Relaxed structures from a DFT study of the reaction Ir(Me-amd)(CO)2* → Ir(CH3NC(CH3)NCH2)(CO)2* + H* on Ir(111) precovered with 23.6 B per nm²

They can include metastable forms and reference structures, such as a clean host or a free molecule. Learned potentials proposed many of the starting structures, and made any amorphous part.

A slab (B38Ir150), relaxed in rev-vdW-DF2 with the first 100 atoms held:
188
Lattice="13.643 0 0 -6.8215 11.8152 0 0 0 32.5" pbc="T T F"
Ir 1.364 0.788 6
Ir 4.093 0.788 6
Ir 6.821 0.788 6
Ir 9.55 0.788 6
Ir 12.279 0.788 6
Ir 0 3.151 6
Ir 2.729 3.151 6
Ir 5.457 3.151 6
Ir 8.186 3.151 6
Ir 10.914 3.151 6
Ir -1.364 5.514 6
Ir 1.364 5.514 6
Ir 4.093 5.514 6
Ir 6.822 5.514 6
Ir 9.55 5.514 6
Ir -2.729 7.877 6
Ir 0 7.877 6
Ir 2.729 7.877 6
Ir 5.457 7.877 6
Ir 8.186 7.877 6
Ir -4.093 10.24 6
Ir -1.364 10.24 6
Ir 1.364 10.24 6
Ir 4.093 10.24 6
Ir 6.822 10.24 6
Ir 0 0 8.228
Ir 2.729 0 8.228
Ir 5.457 0 8.228
Ir 8.186 0 8.228
Ir 10.914 0 8.228
Ir -1.364 2.363 8.228
Ir 1.364 2.363 8.228
Ir 4.093 2.363 8.228
Ir 6.822 2.363 8.228
Ir 9.55 2.363 8.228
Ir -2.729 4.726 8.228
Ir 0 4.726 8.228
Ir 2.729 4.726 8.228
Ir 5.457 4.726 8.228
Ir 8.186 4.726 8.228
Ir -4.093 7.089 8.228
Ir -1.364 7.089 8.228
Ir 1.364 7.089 8.228
Ir 4.093 7.089 8.228
Ir 6.821 7.089 8.228
Ir -5.457 9.452 8.228
Ir -2.729 9.452 8.228
Ir 0 9.452 8.228
Ir 2.729 9.452 8.228
Ir 5.457 9.452 8.228
Ir 0 1.575 10.456
Ir 2.729 1.575 10.456
Ir 5.457 1.575 10.456
Ir 8.186 1.575 10.456
Ir 10.914 1.575 10.456
Ir -1.364 3.938 10.456
Ir 1.364 3.938 10.456
Ir 4.093 3.938 10.456
Ir 6.822 3.938 10.456
Ir 9.55 3.938 10.456
Ir -2.729 6.301 10.456
Ir 0 6.301 10.456
Ir 2.729 6.301 10.456
Ir 5.457 6.301 10.456
Ir 8.186 6.301 10.456
Ir -4.093 8.665 10.456
Ir -1.364 8.665 10.456
Ir 1.364 8.665 10.456
Ir 4.093 8.665 10.456
Ir 6.821 8.665 10.456
Ir -5.457 11.027 10.456
Ir -2.729 11.027 10.456
Ir 0 11.027 10.456
Ir 2.729 11.027 10.456
Ir 5.457 11.027 10.456
Ir 1.364 0.788 12.684
Ir 4.093 0.788 12.684
Ir 6.821 0.788 12.684
Ir 9.55 0.788 12.684
Ir 12.279 0.788 12.684
Ir 0 3.151 12.684
Ir 2.729 3.151 12.684
Ir 5.457 3.151 12.684
Ir 8.186 3.151 12.684
Ir 10.914 3.151 12.684
Ir -1.364 5.514 12.684
Ir 1.364 5.514 12.684
Ir 4.093 5.514 12.684
Ir 6.822 5.514 12.684
Ir 9.55 5.514 12.684
Ir -2.729 7.877 12.684
Ir 0 7.877 12.684
Ir 2.729 7.877 12.684
Ir 5.457 7.877 12.684
Ir 8.186 7.877 12.684
Ir -4.093 10.24 12.684
Ir -1.364 10.24 12.684
Ir 1.364 10.24 12.684
Ir 4.093 10.24 12.684
Ir 6.822 10.24 12.684
Ir 0.015 0 14.93
Ir 10.92 0.012 14.881
Ir 1.36 2.358 14.914
Ir 4.077 2.367 14.881
Ir 6.829 2.37 14.889
Ir 9.542 2.384 14.905
Ir 12.273 2.365 14.91
Ir -2.724 4.723 14.926
Ir -0.009 4.724 14.882
Ir 2.73 4.718 14.899
Ir 5.46 4.727 14.873
Ir 8.19 4.734 14.938
Ir -1.357 7.077 14.889
Ir 1.373 7.104 14.921
Ir 4.078 7.089 14.864
Ir 6.828 7.083 14.867
Ir 9.543 7.08 14.935
Ir 2.722 9.45 14.893
Ir -5.449 9.455 14.885
Ir -2.714 9.464 14.889
Ir 0.019 9.463 14.92
Ir 5.467 9.462 14.888
Ir -4.095 11.813 14.929
Ir -1.344 11.806 14.87
Ir 1.364 11.813 14.902
Ir 5.447 1.57 17.015
Ir 5.407 6.328 17.026
Ir 10.92 1.582 17.092
Ir 1.345 3.9 17.117
Ir -1.342 8.642 17.06
Ir 4.09 8.653 17.127
Ir 6.804 8.651 17.105
Ir 2.767 11.038 17.08
Ir 5.441 10.966 17.145
Ir 2.726 1.563 17.221
Ir 9.496 3.955 17.234
Ir -2.736 6.287 17.161
Ir 0.02 6.335 17.195
Ir 2.693 6.276 17.182
Ir -4.036 8.631 17.172
Ir 0.035 1.504 17.317
Ir 8.182 1.593 17.287
Ir 4.011 3.932 17.298
Ir 6.777 3.921 17.321
Ir -2.697 10.997 17.252
Ir -1.445 3.966 17.352
Ir 8.183 6.292 17.418
Ir -5.406 11.014 17.354
Ir 0.079 10.979 17.444
Ir 1.424 8.649 17.504
B 8.414 0.034 18.643
B 5.512 0.08 18.604
B 6.62 2.279 18.648
B 5.291 4.836 18.566
B 6.682 11.64 18.642
B 12.26 2.219 18.737
B 8.283 8.021 18.701
B 0.009 3.2 18.785
B -1.439 6.993 18.811
B 3.999 7.118 18.771
B -0.12 9.329 18.772
B -2.933 9.451 18.898
B 3.785 2.395 18.959
B 2.55 3.472 18.962
B -0.291 5.129 18.97
B 1.31 5.934 19.005
B 6.82 7.25 18.972
B -4.834 9.632 18.967
B 3.815 0.601 19.079
B -2 5.397 19.114
B 6.867 5.441 19.129
B 2.21 7.296 19.088
B 3.177 8.695 19.073
B -3.908 11.033 19.095
B 9.372 1.488 19.184
B 7.99 4.24 19.161
B 10.506 4.264 19.189
B 3.233 11.625 19.188
B 11.079 1.229 19.297
B 5.252 1.581 19.323
B 5.415 6.356 19.305
B -1.514 8.607 19.331
B 1.153 4.246 19.404
B 7.104 8.968 19.356
B 4.083 10.069 19.384
B 5.903 10.126 19.413
B 5.013 11.503 19.377
B 9.268 3.221 19.455
